- orthorhombic lanthanum orthoniobate in Cmmm: DFT-PBE effective mass of electrons 0.77 m₀
- monoclinic TaYPb₂S₆ in C2/m, in the Pb₂BiTaS₆ lattice: DFT-PBE effective mass of electrons 0.47 m₀
- tetragonal Mg₃SSe₂ in I-4m2: DFT-PBE effective mass of electrons 0.21 m₀
- SnSiO4 in Cmmm: DFT (LDA) effective mass of electrons 0.28 m₀
- orthorhombic ordered MoS₀.₅Se₁.₅ in Imm2, under biaxial strain of +1% in the (010) plane: DFT (LDA) effective mass of electrons 0.60 m₀
- GaInO3 in R-3c: SCAN effective mass of electrons 0.20 m₀
- orthorhombic ordered Sn₀.₂₅Ge₀.₂₅Si₀.₅O₂ in Cmmm, under biaxial strain of +0.8% in the (001) plane: DFT-PBE effective mass of electrons 0.28 m₀
- Sc2GeSiO7 in Cm, +2.4% biaxial strain in the (010) plane, other dimensions held: DFT-PBEsol effective mass of electrons 2.48 m₀
- rhombohedral ordered Sc₀.₇₅Ga₀.₂₅N in R-3m, uniaxial strain ε = +1.5% along [11-20]: DFT-PBEsol (remark: doubtful: the gap is so narrow that the bands may be inverted) effective mass of electrons 0.37 m₀
- Cd5HgTe6 in P3m1: DFT (LDA) (remark: doubtful: the gap is so narrow that the bands may be inverted) effective mass of electrons 0.03 m₀
- trigonal Al₂CdSiO₆ in P-3m1: optB88-vdW effective mass of electrons 0.41 m₀
- hexagonal Na₂SeO in P-6m2: DFT-PBE effective mass of electrons 0.50 m₀
- rhombohedral ordered PbHf₀.₅Ti₀.₅O₃ in R3m: LAK effective mass of electrons 1.45 m₀
- InAlS3 in Cm, -2% uniaxial strain along [010]: TASK effective mass of electrons 0.43 m₀
- orthorhombic gold sesquioxide in Fdd2, uniaxial strain ε = +2.4% along [001]: DFT-PBEsol effective mass of electrons 0.95 m₀
- tetragonal Pb₂NaTlI₆ in P4/mmm: DFT-PBE effective mass of electrons 0.15 m₀